Calculated properties

At the DFT-r2SCAN level, BrCa2Cl5Cs2 (space group I422) shows an ε_∞ (r2SCAN) of 2.72.
According to DFT-r2SCAN, CoIrTi2 (space group Fm-3m) has a ΔE_f of -0.7 eV atom⁻¹.
According to DFT-PBEsol, Ba3CeNiO6 (space group R-3c) (compare: mixture) has a PBEsol equilibrium volume of 15.76 Å^3/atom, an E_form at the PBEsol level of -2.566 eV atom⁻¹ and a highest PBEsol on-site magnetic moment of 1.45 Bohr magnetons.
At the DFT-HSE06 level, CaH5RhSr (space group P4/nmm) shows a theoretical electronic band gap of 1.2 eV.
According to r2SCAN+U, FeO6RuSr2 (space group P21/c) has a volume per atom of 12 Å^3/atom.
At the DFT-r2SCAN level, MnRh2Te2Ti (space group I-42d) shows a maximum on-site magnetic moment of 4.27 Bohr magnetons, a μ_0M_s of 0.00 T and a min(E_non-FM) − E_FM of -30 meV per magnetic atom.
According to the learned potential PET-OMATPES, at its own relaxed structure and not DFT's, Ta3Mo3NiP2 (space group P-62m) has a MLIP-optimized volume of 14.87 Å^3/atom, a formation energy of the structure optimised solely with a machine-learnt potential of -0.432 eV atom⁻¹ and a ML-predicted energy above hull at the ML-relaxed geometry of 133 meV atom⁻¹.
At the DFT-PBE level, MoOsSi (space group Pnma) (ISPIN = 1) shows a mass density of 12.09 g cm⁻³, an atomization energy per atom of 6.69 eV atom⁻¹ and an electronic density of states at the Fermi level N(E_F) of 0.79 per eV per atom.